Calculated properties

r2SCAN+rVV10 run on Bi2SSb2SeTe4, 2D sheet finished: energy of mixing from BiSbSeTe2 and BiSbSTe2 as such sheets = 0.262 meV/atom